{"formula": "wolframite NiWO4", "case": "(100) in-plane biaxial strain of -3%", "xc": "PBEsol", "remark": "not the ground state", "lowest optical phonon at the zone centre (negative if imaginary) [cm⁻¹]": 103.3}
{"formula": "PtSb2", "sg": "Fm-3m", "xc": "BEEF-vdW", "lowest optical phonon at the zone centre (negative if imaginary) [cm⁻¹]": 101.5}
{"formula": "Sr2MnSnO6", "sg": "I4/m", "case": "+2.4% biaxial strain in the (001) plane, other dimensions held", "xc": "PET-OMat-S (machine-learned potential)", "lowest optical phonon at the zone centre (negative if imaginary) [cm⁻¹]": -82.27}
{"formula": "Sc3Bi2Se", "sg": "Immm", "xc": "PET-OMAD-S (machine-learned potential)", "lowest optical phonon at the zone centre (negative if imaginary) [cm⁻¹]": 39.08}
{"formula": "La2Ir", "sg": "P-3m1", "xc": "PET-OMat-S (machine-learned potential)", "lowest optical phonon at the zone centre (negative if imaginary) [cm⁻¹]": 78.96}
{"formula": "ordered Mg0.75Zn0.25Se0.25Te0.75", "sg": "Cm", "case": "(100) in-plane biaxial strain of +0.75%", "xc": "r2SCAN", "lowest optical phonon at the zone centre (negative if imaginary) [cm⁻¹]": 43.51}
{"formula": "Sc2InYN4", "sg": "P2/m", "xc": "PBEsol", "lowest optical phonon at the zone centre (negative if imaginary) [cm⁻¹]": 114.3}
{"formula": "Rb2AuCuTe2", "sg": "C2/m", "xc": "SOGGA11", "lowest optical phonon at the zone centre (negative if imaginary) [cm⁻¹]": 19.01}